First-principles data

SevenNet-l3i5 (machine-learned potential) run on MnScSi (#129) finished: formation energy from the elements = -0.63 eV per atom
r²SCAN run on Bi₄Hf₅ (#87) finished: formation energy from the elements = -0.21 eV per atom
PET-OMat-S (machine-learned potential) run on Ag₈V (#139) finished: formation energy from the elements = 0.14 eV per atom
PET-OMAD-S+D3(BJ) (machine-learned potential) run on GaInLi₂Se₂Te₂ (#1) finished: formation energy from the elements = -0.64 eV per atom